Formula	Space group	System	Method	Remark	Result
Al7Ca3Mg2	-	(100) thin film, about 14 Å thick (on the ordered crystal's own axes), with Cd for the outermost Al	DFT (PBEsol)	-	calculated band gap E_g 0.0 eV
TaNbN2	P321	-	DFT (PBEsol)	-	DOS within ~0.4 eV of E_F 0.132 states/eV per atom
BaNi2SbSn	P4/nmm	neutral barium-site vacancy (V_Ba), 30-atom cell, from the pure elements	GAM	doubtful: it includes the strain energy of another functional's geometry	defect formation enthalpy ΔH_f 2.1 eV
AuBa2Cu	Amm2	(010) facet, 9.1 Å film	AM05	doubtful: it includes the strain energy of another functional's geometry	surface formation energy 0.8 J/m²
CoPtSi2	P21	(001) facet, 9.4 Å film	MACE-MPA-0 (machine-learned potential)	-	surface formation energy 1.3 J/m²
Al4Ge2LaNi	R-3m	(10-10) facet, 3.6 Å film	r2SCAN meta-GGA	-	surface formation energy 1.4 J/m²
AuBiSe3Sr	P21/m	neutral bismuth-site vacancy (V_Bi), 24-atom cell, from the pure elements	PET-MAD-S 1.6 (machine-learned potential)	-	defect formation enthalpy ΔH_f 2.4 eV
Zr2Pt2GaAl	P-6m2	neutral Al vacancy, 36-atom cell, from the pure elements	r2SCAN+SOC	doubtful: it includes the strain energy of another functional's geometry	defect formation enthalpy ΔH_f 2.4 eV
CdHg2S4Se6Zn7	Cm	-	DFT (PBEsol)	-	hole conductivity effective mass (directional harmonic mean) 0.233 m0; E_mix (ref. HgZn4S2Se3 and HgCd4S2Se3, both R3m) 6.508 meV atom⁻¹
Ag4GeSe8TiZn2	C2	-	DFT (PBEsol)	-	formation energy -0.4 eV per atom
BaP2RhRu	I-4m2	-	r2SCAN meta-GGA	-	average volume per atom 20 A^3/atom
Se2Ti3	I4/mmm	-	HSE06+D3(BJ)	-	calculated band gap E_g 0.0 eV